Relaxed structures from a DFT study of Mn substituting for Ni at the (111) twin boundary in MnP-type NiSi

They can include metastable forms and reference structures, such as a clean host or a free molecule. Learned potentials proposed many of the starting structures, and made any amorphous part.

A slab (MnNi119Si120, net moment 1.9 μB), relaxed in r2SCAN with the first 42 atoms held:
240
Lattice="10.3848 6.2326 0 -7.9396 6.2326 0 0 0 37.08" pbc="T T F"
Si -6.46 6.604 17.323
Si -0.352 6.603 17.323
Si 5.756 6.603 17.323
Ni -4.723 5.061 17.432
Ni 1.385 5.062 17.432
Ni 7.494 5.061 17.432
Si -2.501 4.282 17.643
Si 3.607 4.282 17.643
Si 1.776 10.515 17.643
Ni 2.162 2.571 17.686
Si -0.055 3.265 17.675
Ni 0.33 8.804 17.686
Ni 6.438 8.804 17.686
Si -1.886 9.498 17.675
Si 4.222 9.498 17.675
Si -4.05 7.264 17.844
Si 2.059 7.263 17.844
Si 8.167 7.263 17.844
Ni 0.085 1.333 18.978
Ni -0.811 5.036 18.977
Ni 5.298 5.035 18.977
Ni -1.746 7.565 18.978
Ni 4.362 7.565 18.978
Ni 3.466 11.268 18.977
Si -4.04 7.27 20.108
Si 2.068 7.269 20.108
Si 8.176 7.269 20.108
Ni 2.168 2.575 20.275
Si -0.048 3.268 20.272
Si -2.494 4.283 20.309
Si 3.614 4.283 20.309
Ni 0.337 8.808 20.275
Ni 6.445 8.808 20.275
Si -1.879 9.5 20.272
Si 4.229 9.5 20.272
Si 1.783 10.516 20.309
Ni -4.713 5.064 20.511
Ni 1.395 5.064 20.511
Ni 7.504 5.064 20.511
Si -6.449 6.605 20.629
Si -0.341 6.605 20.629
Si 5.767 6.605 20.629
Ni -0.961 1 6.498
Ni -2.792 7.233 6.498
Ni 3.316 7.233 6.498
Ni -1.702 4.899 6.861
Ni 4.406 4.899 6.86
Ni 2.574 11.132 6.86
Si -5.632 5.254 7.185
Si 0.477 5.254 7.185
Si 6.585 5.254 7.185
Si 0.716 1.933 7.529
Si -1.793 2.803 7.473
Si 4.315 2.803 7.473
Si -1.116 8.166 7.529
Si 4.992 8.166 7.529
Si 2.484 9.035 7.473
Ni -3.953 3.65 7.609
Ni 2.155 3.65 7.609
Ni 0.324 9.882 7.609
Ni -5.075 7.37 7.869
Ni 1.033 7.37 7.869
Ni 7.141 7.37 7.869
Si -3.357 5.817 8.052
Si 2.751 5.817 8.052
Si 8.859 5.818 8.052
Ni -7.154 6.217 8.806
Ni -1.045 6.217 8.806
Ni 5.063 6.217 8.806
Ni -0.141 3.713 8.914
Ni 5.967 3.713 8.914
Ni 4.136 9.945 8.914
Si -4.02 4.027 9.793
Si 2.088 4.027 9.793
Si 0.257 10.26 9.793
Ni -2.258 2.537 9.916
Ni 3.85 2.537 9.916
Ni 2.019 8.769 9.916
Si 0.001 1.758 10.109
Si -5.479 6.99 10.11
Si 0.629 6.99 10.11
Si 6.737 6.99 10.11
Si -1.83 7.991 10.109
Si 4.278 7.991 10.109
Ni -3.239 6.22 10.315
Ni 2.869 6.22 10.315
Ni 8.977 6.22 10.315
Si -1.516 4.673 10.481
Si 4.593 4.673 10.481
Si 2.761 10.906 10.481
Ni -5.393 4.996 11.281
Ni 0.715 4.996 11.281
Ni 6.824 4.996 11.281
Ni 1.69 2.501 11.529
Ni -0.141 8.734 11.529
Ni 5.967 8.734 11.529
Si -2.16 2.815 12.207
Si 3.948 2.815 12.207
Si 2.116 9.048 12.207
Ni -0.445 1.293 12.439
Ni -2.277 7.525 12.439
Ni 3.832 7.525 12.439
Si -3.676 5.759 12.604
Si 2.432 5.759 12.604
Si 8.541 5.759 12.604
Si -6.137 6.748 12.669
Si -0.029 6.748 12.669
Si 6.079 6.748 12.669
Ni -1.428 4.984 12.791
Ni 4.68 4.984 12.791
Ni 2.848 11.217 12.791
Si 0.28 3.453 13.023
Si -1.551 9.686 13.023
Si 4.557 9.686 13.023
Ni -3.561 3.759 13.736
Ni 2.548 3.759 13.736
Ni 0.716 9.992 13.736
Ni -4.41 7.508 13.99
Ni 1.698 7.507 13.989
Ni 7.806 7.507 13.99
Si -0.323 1.558 14.73
Si -2.154 7.79 14.73
Si 3.954 7.79 14.73
Ni -6.545 6.265 14.98
Ni -0.437 6.265 14.98
Ni 5.672 6.264 14.98
Si -1.845 4.519 15.085
Si 4.263 4.519 15.084
Si 2.432 10.751 15.084
Si -4.31 5.504 15.171
Si 1.798 5.504 15.171
Si 7.906 5.504 15.171
Ni 0.403 3.722 15.307
Ni -1.428 9.954 15.307
Ni 4.68 9.954 15.307
Si 2.115 2.201 15.479
Si 0.284 8.434 15.48
Si 6.392 8.434 15.48
Ni -1.718 2.548 16.219
Ni -3.549 8.78 16.219
Ni 2.559 8.78 16.219
Ni -2.574 6.267 16.495
Ni 3.534 6.267 16.495
Ni 9.643 6.267 16.495
Ni -2.559 6.27 21.45
Ni 3.548 6.27 21.451
Ni 9.655 6.271 21.451
Ni -1.709 2.554 21.735
Ni -3.537 8.782 21.736
Ni 2.57 8.783 21.735
Si 2.128 2.2 22.476
Si 0.295 8.43 22.477
Si 6.402 8.431 22.475
Ni 0.419 3.723 22.634
Ni -1.413 9.95 22.638
Ni 4.694 9.954 22.634
Si -4.3 5.508 22.771
Si 1.809 5.505 22.773
Si 7.917 5.501 22.77
Si -1.829 4.527 22.876
Si 4.277 4.522 22.868
Si 2.445 10.755 22.867
Ni -6.536 6.267 22.978
Ni -0.426 6.269 22.985
Ni 5.683 6.265 22.976
Si -0.31 1.564 23.213
Si -2.145 7.79 23.224
Si 3.967 7.791 23.217
Ni -4.399 7.505 23.963
Ni 1.712 7.501 23.962
Ni 7.821 7.503 23.952
Ni -3.552 3.763 24.206
Ni 2.558 3.761 24.208
Ni 0.732 9.988 24.207
Si 0.296 3.457 24.927
Si -1.524 9.681 24.931
Si 4.578 9.674 24.923
Ni -1.421 4.995 25.189
Ni 4.7 4.987 25.166
Ni 2.863 11.21 25.165
Si -3.663 5.76 25.342
Si 2.45 5.754 25.344
Si 8.559 5.755 25.335
Si -6.115 6.737 25.294
Si 0.005 6.734 25.306
Si 6.112 6.739 25.291
Ni -0.417 1.285 25.495
Ni -2.253 7.523 25.52
Ni 3.86 7.515 25.506
Si -2.135 2.819 25.697
Si 3.966 2.818 25.713
Si 2.133 9.036 25.724
Ni 1.71 2.495 26.434
Ni -0.118 8.722 26.44
Ni 6.001 8.73 26.429
Ni -5.362 4.968 26.66
Ni 0.756 4.971 26.674
Ni 6.857 4.985 26.667
Si -1.473 4.689 27.516
Si 4.605 4.677 27.471
Si 2.775 10.892 27.465
Ni -3.202 6.197 27.619
Ni 2.905 6.21 27.623
Ni 9.015 6.203 27.612
Si 0.019 1.73 27.816
Si -5.456 6.949 27.845
Si 4.317 7.962 27.821
Ni -2.233 2.5 27.944
Si 0.639 6.93 27.899
Si 6.758 6.958 27.878
Si -1.781 7.956 27.853
Ni 3.9 2.493 27.968
Ni 2.034 8.72 27.991
Si -3.96 4.039 28.182
Si 2.18 4.046 28.185
Si 0.332 10.285 28.172
Ni 6.017 3.743 28.932
Ni 4.157 9.939 28.958
Mn -0.085 3.714 29.071
Ni -7.162 6.155 29.224
Ni 5.042 6.203 29.243
Ni -1.083 6.238 29.292
Si -3.213 5.836 30.009
Si 2.891 5.914 30.007
Si 8.996 5.934 30.005
Ni -5.023 7.354 30.056
Ni 1.023 7.403 30.123
Ni 7.132 7.39 30.119
Si 0.757 1.923 30.234
Si -1.911 2.929 30.256
Si 2.489 9.059 30.347
Ni 0.36 9.888 30.343
Si 4.366 2.793 30.358
Ni -4.028 3.626 30.363
Ni 2.244 3.65 30.369
Si 4.845 8.177 30.387
Si -1.227 8.251 30.408
Si -5.542 5.245 30.611
Si 6.707 5.23 30.594
Si 0.615 5.285 30.679

A slab (MnNi119Si120, net moment 1.8 μB), relaxed in r2SCAN with the first 42 atoms held:
240
Lattice="10.3848 6.2326 0 -7.9396 6.2326 0 0 0 37.08" pbc="T T F"
Si -6.46 6.604 17.323
Si -0.352 6.603 17.323
Si 5.756 6.603 17.323
Ni -4.723 5.061 17.432
Ni 1.385 5.062 17.432
Ni 7.494 5.061 17.432
Si -2.501 4.282 17.643
Si 3.607 4.282 17.643
Si 1.776 10.515 17.643
Ni 2.162 2.571 17.686
Si -0.055 3.265 17.675
Ni 0.33 8.804 17.686
Ni 6.438 8.804 17.686
Si -1.886 9.498 17.675
Si 4.222 9.498 17.675
Si -4.05 7.264 17.844
Si 2.059 7.263 17.844
Si 8.167 7.263 17.844
Ni 0.085 1.333 18.978
Ni -0.811 5.036 18.977
Ni 5.298 5.035 18.977
Ni -1.746 7.565 18.978
Ni 4.362 7.565 18.978
Ni 3.466 11.268 18.977
Si -4.04 7.27 20.108
Si 2.068 7.269 20.108
Si 8.176 7.269 20.108
Ni 2.168 2.575 20.275
Si -0.048 3.268 20.272
Si -2.494 4.283 20.309
Si 3.614 4.283 20.309
Ni 0.337 8.808 20.275
Ni 6.445 8.808 20.275
Si -1.879 9.5 20.272
Si 4.229 9.5 20.272
Si 1.783 10.516 20.309
Ni -4.713 5.064 20.511
Ni 1.395 5.064 20.511
Ni 7.504 5.064 20.511
Si -6.449 6.605 20.629
Si -0.341 6.605 20.629
Si 5.767 6.605 20.629
Ni -0.96 1 6.498
Ni -2.792 7.232 6.498
Ni 3.317 7.232 6.497
Ni -1.702 4.899 6.86
Ni 4.406 4.899 6.86
Ni 2.575 11.132 6.86
Si -5.631 5.254 7.184
Si 0.477 5.254 7.185
Si 6.585 5.254 7.185
Si 0.716 1.933 7.529
Si -1.792 2.802 7.473
Si 4.316 2.803 7.473
Si -1.115 8.166 7.529
Si 4.993 8.165 7.529
Si 2.485 9.035 7.473
Ni -3.952 3.649 7.609
Ni 2.156 3.649 7.609
Ni 0.325 9.882 7.609
Ni -5.075 7.37 7.869
Ni 1.034 7.37 7.869
Ni 7.142 7.37 7.869
Si -3.356 5.817 8.052
Si 2.752 5.817 8.052
Si 8.86 5.817 8.052
Ni -7.153 6.217 8.806
Ni -1.045 6.217 8.806
Ni 5.063 6.217 8.806
Ni -0.14 3.712 8.914
Ni 5.968 3.712 8.914
Ni 4.136 9.945 8.914
Si -4.019 4.027 9.793
Si 2.089 4.027 9.793
Si 0.258 10.26 9.793
Ni -2.257 2.536 9.916
Ni 3.851 2.536 9.916
Ni 2.02 8.769 9.916
Si 0.002 1.758 10.109
Si -5.478 6.99 10.11
Si 0.63 6.989 10.11
Si 6.738 6.989 10.11
Si -1.83 7.99 10.109
Si 4.278 7.99 10.109
Ni -3.239 6.22 10.315
Ni 2.869 6.22 10.315
Ni 8.977 6.22 10.315
Si -1.515 4.673 10.481
Si 4.593 4.673 10.481
Si 2.762 10.905 10.481
Ni -5.392 4.996 11.281
Ni 0.716 4.995 11.281
Ni 6.824 4.995 11.281
Ni 1.69 2.501 11.529
Ni -0.141 8.734 11.529
Ni 5.967 8.734 11.529
Si -2.16 2.815 12.207
Si 3.948 2.815 12.207
Si 2.117 9.047 12.207
Ni -0.445 1.293 12.439
Ni -2.276 7.525 12.439
Ni 3.832 7.525 12.439
Si -3.675 5.759 12.604
Si 2.433 5.759 12.604
Si 8.541 5.759 12.604
Si -6.137 6.748 12.669
Si -0.029 6.748 12.669
Si 6.079 6.748 12.669
Ni -1.428 4.984 12.791
Ni 4.68 4.984 12.791
Ni 2.849 11.216 12.791
Si 0.28 3.453 13.023
Si -1.551 9.686 13.023
Si 4.557 9.686 13.023
Ni -3.56 3.759 13.736
Ni 2.548 3.759 13.736
Ni 0.716 9.991 13.736
Ni -4.41 7.507 13.99
Ni 1.698 7.507 13.99
Ni 7.806 7.507 13.99
Si -0.323 1.557 14.73
Si -2.154 7.79 14.73
Si 3.954 7.79 14.73
Ni -6.544 6.265 14.98
Ni -0.436 6.264 14.98
Ni 5.672 6.264 14.98
Si -1.845 4.519 15.084
Si 4.263 4.519 15.084
Si 2.432 10.751 15.084
Si -4.31 5.504 15.171
Si 1.798 5.504 15.171
Si 7.907 5.504 15.171
Ni 0.403 3.722 15.307
Ni -1.428 9.954 15.307
Ni 4.681 9.954 15.307
Si 2.116 2.201 15.48
Si 0.284 8.434 15.48
Si 6.392 8.434 15.48
Ni -1.718 2.547 16.219
Ni -3.549 8.78 16.219
Ni 2.56 8.78 16.219
Ni -2.573 6.267 16.495
Ni 3.535 6.267 16.494
Ni 9.643 6.267 16.495
Ni -2.562 6.271 21.452
Ni 3.547 6.27 21.452
Ni 9.656 6.269 21.451
Ni -1.707 2.551 21.733
Ni -3.537 8.783 21.737
Ni 2.569 8.784 21.736
Si 2.128 2.202 22.477
Si 0.294 8.43 22.477
Si 6.401 8.432 22.474
Ni 0.418 3.724 22.638
Ni -1.414 9.951 22.638
Ni 4.693 9.954 22.635
Si -4.303 5.508 22.773
Si 1.81 5.507 22.774
Si 7.916 5.503 22.771
Si -1.834 4.525 22.863
Si 4.276 4.523 22.87
Si 2.445 10.755 22.873
Ni -6.537 6.268 22.978
Ni -0.425 6.267 22.977
Ni 5.681 6.266 22.978
Si -0.31 1.563 23.215
Si -2.144 7.789 23.226
Si 3.964 7.792 23.22
Ni -4.398 7.507 23.963
Ni 1.71 7.506 23.961
Ni 7.818 7.504 23.954
Ni -3.556 3.762 24.203
Ni 2.558 3.763 24.212
Ni 0.724 9.992 24.209
Si 0.304 3.456 24.93
Si -1.536 9.682 24.93
Si 4.572 9.685 24.927
Ni -1.411 4.992 25.147
Ni 4.69 4.988 25.173
Ni 2.861 11.222 25.175
Si -3.658 5.759 25.338
Si 2.441 5.761 25.349
Si 8.554 5.758 25.335
Si -6.115 6.746 25.297
Si 6.102 6.741 25.29
Si -0.005 6.75 25.299
Ni -0.423 1.289 25.501
Ni -2.257 7.527 25.522
Ni 3.851 7.523 25.511
Si -2.145 2.818 25.704
Si 3.959 2.817 25.726
Si 2.124 9.046 25.726
Ni 1.708 2.501 26.445
Ni -0.133 8.735 26.447
Ni 5.985 8.728 26.429
Ni -5.356 4.98 26.669
Ni 0.74 4.993 26.683
Ni 6.852 4.981 26.659
Si -1.506 4.654 27.432
Si 4.612 4.686 27.484
Si 2.776 10.914 27.483
Ni -3.226 6.183 27.619
Ni 2.898 6.216 27.625
Ni 9 6.207 27.608
Si 0.038 1.701 27.823
Si 4.306 7.972 27.834
Si -5.47 6.946 27.885
Si 0.619 6.96 27.902
Si 6.742 6.952 27.867
Si -1.789 7.914 27.877
Ni -2.241 2.492 27.959
Ni 3.874 2.498 27.985
Ni 2.032 8.73 27.987
Si -3.959 4.039 28.183
Si 2.174 4.061 28.182
Si 0.324 10.29 28.173
Ni -0.077 3.687 28.884
Ni 6.007 3.722 28.948
Ni 4.158 9.953 28.965
Mn -1.112 6.092 29.333
Ni -7.199 6.204 29.259
Ni 5.036 6.217 29.255
Si 2.896 5.899 30.017
Si 8.989 5.901 30.004
Si -3.335 5.973 30.016
Ni 1.032 7.344 30.133
Ni -5.139 7.383 30.123
Ni 7.146 7.401 30.085
Si -1.75 2.83 30.31
Ni 0.366 9.863 30.338
Si 0.601 2.009 30.384
Si 4.349 2.74 30.36
Ni 2.23 3.615 30.353
Ni -3.912 3.655 30.352
Si -1.201 8.203 30.365
Si 4.91 8.224 30.404
Si 2.513 8.98 30.354
Si -5.559 5.215 30.645
Si 0.64 5.16 30.629
Si 6.717 5.241 30.585

A slab (MnNi119Si120, net moment 2.3 μB), relaxed in r2SCAN with the first 42 atoms held:
240
Lattice="10.3848 6.2326 0 -7.9396 6.2326 0 0 0 37.08" pbc="T T F"
Si -6.46 6.604 17.323
Si -0.352 6.603 17.323
Si 5.756 6.603 17.323
Ni -4.723 5.061 17.432
Ni 1.385 5.062 17.432
Ni 7.494 5.061 17.432
Si -2.501 4.282 17.643
Si 3.607 4.282 17.643
Si 1.776 10.515 17.643
Ni 2.162 2.571 17.686
Si -0.055 3.265 17.675
Ni 0.33 8.804 17.686
Ni 6.438 8.804 17.686
Si -1.886 9.498 17.675
Si 4.222 9.498 17.675
Si -4.05 7.264 17.844
Si 2.059 7.263 17.844
Si 8.167 7.263 17.844
Ni 0.085 1.333 18.978
Ni -0.811 5.036 18.977
Ni 5.298 5.035 18.977
Ni -1.746 7.565 18.978
Ni 4.362 7.565 18.978
Ni 3.466 11.268 18.977
Si -4.04 7.27 20.108
Si 2.068 7.269 20.108
Si 8.176 7.269 20.108
Ni 2.168 2.575 20.275
Si -0.048 3.268 20.272
Si -2.494 4.283 20.309
Si 3.614 4.283 20.309
Ni 0.337 8.808 20.275
Ni 6.445 8.808 20.275
Si -1.879 9.5 20.272
Si 4.229 9.5 20.272
Si 1.783 10.516 20.309
Ni -4.713 5.064 20.511
Ni 1.395 5.064 20.511
Ni 7.504 5.064 20.511
Si -6.449 6.605 20.629
Si -0.341 6.605 20.629
Si 5.767 6.605 20.629
Ni -0.961 1 6.497
Ni -2.792 7.233 6.497
Ni 3.316 7.233 6.498
Ni -1.702 4.9 6.86
Ni 4.406 4.899 6.86
Ni 2.574 11.132 6.86
Si -5.632 5.254 7.184
Si 0.477 5.254 7.184
Si 6.585 5.254 7.184
Si 0.715 1.933 7.528
Si -1.793 2.803 7.472
Si 4.315 2.803 7.473
Si -1.116 8.166 7.528
Si 4.992 8.166 7.528
Si 2.484 9.035 7.473
Ni -3.953 3.65 7.609
Ni 2.155 3.65 7.609
Ni 0.324 9.883 7.609
Ni -5.075 7.37 7.868
Ni 1.033 7.37 7.868
Ni 7.141 7.37 7.868
Si -3.357 5.818 8.052
Si 2.751 5.817 8.052
Si 8.859 5.818 8.052
Ni -7.154 6.217 8.806
Ni -1.045 6.217 8.805
Ni 5.063 6.217 8.805
Ni -0.141 3.713 8.914
Ni 5.967 3.713 8.914
Ni 4.136 9.945 8.914
Si -4.02 4.028 9.793
Si 2.088 4.027 9.793
Si 0.257 10.26 9.793
Ni -2.258 2.537 9.916
Ni 3.85 2.537 9.916
Ni 2.019 8.77 9.916
Si 0.001 1.758 10.108
Si -5.479 6.99 10.109
Si 0.629 6.99 10.109
Si 6.737 6.99 10.109
Si -1.83 7.991 10.108
Si 4.278 7.991 10.108
Ni -3.239 6.22 10.314
Ni 2.869 6.22 10.314
Ni 8.977 6.22 10.315
Si -1.516 4.673 10.48
Si 4.593 4.673 10.48
Si 2.761 10.906 10.481
Ni -5.393 4.996 11.281
Ni 0.715 4.996 11.281
Ni 6.824 4.996 11.281
Ni 1.69 2.501 11.529
Ni -0.141 8.734 11.529
Ni 5.967 8.734 11.529
Si -2.16 2.815 12.206
Si 3.948 2.815 12.206
Si 2.116 9.048 12.206
Ni -0.445 1.293 12.439
Ni -2.277 7.526 12.439
Ni 3.832 7.525 12.439
Si -3.676 5.759 12.604
Si 2.432 5.759 12.603
Si 8.541 5.759 12.604
Si -6.137 6.748 12.669
Si -0.029 6.748 12.669
Si 6.079 6.748 12.669
Ni -1.428 4.984 12.79
Ni 4.68 4.984 12.79
Ni 2.848 11.217 12.79
Si 0.28 3.453 13.023
Si -1.551 9.686 13.023
Si 4.557 9.686 13.023
Ni -3.561 3.759 13.736
Ni 2.547 3.759 13.736
Ni 0.716 9.992 13.736
Ni -4.41 7.508 13.989
Ni 1.698 7.508 13.989
Ni 7.806 7.508 13.989
Si -0.323 1.557 14.73
Si -2.155 7.79 14.73
Si 3.954 7.79 14.73
Ni -6.544 6.265 14.98
Ni -0.436 6.265 14.98
Ni 5.672 6.265 14.98
Si -1.845 4.519 15.084
Si 4.263 4.519 15.084
Si 2.432 10.751 15.084
Si -4.31 5.504 15.171
Si 1.798 5.504 15.171
Si 7.906 5.504 15.171
Ni 0.403 3.722 15.307
Ni -1.428 9.955 15.307
Ni 4.68 9.954 15.307
Si 2.115 2.201 15.479
Si 0.284 8.434 15.48
Si 6.392 8.434 15.48
Ni -1.718 2.547 16.219
Ni -3.549 8.78 16.219
Ni 2.559 8.78 16.219
Ni -2.574 6.267 16.495
Ni 3.534 6.267 16.494
Ni 9.643 6.267 16.495
Ni 3.547 6.27 21.449
Ni -2.561 6.27 21.454
Ni 9.655 6.269 21.451
Ni -1.708 2.551 21.735
Ni -3.537 8.783 21.736
Ni 2.569 8.783 21.735
Si 2.129 2.201 22.478
Si 0.293 8.429 22.477
Si 6.407 8.428 22.475
Ni 0.418 3.721 22.637
Ni -1.412 9.951 22.636
Ni 4.699 9.953 22.629
Si -4.299 5.506 22.773
Si 1.807 5.507 22.772
Si 7.919 5.501 22.773
Si -1.829 4.524 22.873
Si 4.278 4.523 22.866
Si 2.449 10.755 22.869
Ni -6.534 6.265 22.977
Ni -0.427 6.267 22.979
Ni 5.684 6.265 22.974
Si -0.308 1.56 23.216
Si -2.146 7.791 23.232
Si 3.967 7.791 23.213
Ni -4.398 7.506 23.962
Ni 1.71 7.505 23.96
Ni 7.825 7.5 23.959
Ni -3.546 3.756 24.206
Ni 2.56 3.764 24.208
Ni 0.732 9.99 24.207
Si 0.302 3.445 24.93
Si -1.533 9.681 24.925
Si 4.576 9.678 24.916
Ni -1.418 4.986 25.177
Ni 4.697 4.998 25.158
Ni 2.859 11.214 25.171
Si -3.668 5.756 25.334
Si 2.452 5.76 25.338
Si 8.559 5.754 25.343
Si -6.109 6.73 25.296
Si -0.012 6.742 25.289
Si 6.11 6.739 25.286
Ni -0.414 1.284 25.51
Ni -2.272 7.536 25.532
Ni 3.859 7.524 25.499
Si -2.141 2.807 25.722
Si 3.949 2.835 25.736
Si 2.136 9.043 25.724
Ni 1.704 2.474 26.444
Ni -0.11 8.725 26.428
Ni 5.99 8.721 26.425
Ni -5.371 4.957 26.658
Ni 0.747 4.982 26.659
Ni 6.848 4.974 26.661
Si -1.483 4.651 27.479
Si 4.61 4.671 27.482
Si 2.771 10.906 27.485
Ni -3.179 6.167 27.59
Ni 2.9 6.231 27.607
Ni 8.999 6.204 27.619
Si 0.038 1.708 27.839
Si -1.747 7.918 27.849
Si 4.316 7.968 27.824
Si -5.46 6.907 27.89
Si 0.647 6.949 27.872
Si 6.743 6.947 27.861
Ni -2.234 2.481 27.988
Ni 2.038 8.732 27.991
Mn 3.905 2.476 28.069
Si 2.169 4.067 28.15
Si -3.944 4.042 28.16
Si 0.319 10.28 28.17
Ni -0.087 3.702 28.947
Ni 6.011 3.676 28.986
Ni 4.171 9.943 28.959
Ni 5.037 6.202 29.237
Ni -7.18 6.183 29.26
Ni -1.051 6.175 29.262
Si -3.229 5.915 29.97
Si 2.899 5.899 29.998
Si 9.002 5.865 30.01
Ni 1.032 7.346 30.111
Ni 7.144 7.351 30.089
Ni -5.101 7.337 30.159
Si -1.747 2.753 30.339
Ni -3.892 3.614 30.325
Ni 2.253 3.596 30.314
Si 2.512 8.988 30.349
Ni 0.367 9.832 30.33
Si 0.635 1.972 30.388
Si -1.204 8.171 30.431
Si 4.906 8.206 30.389
Si 4.382 2.684 30.486
Si -5.503 5.184 30.612
Si 0.646 5.18 30.59
Si 6.716 5.206 30.586
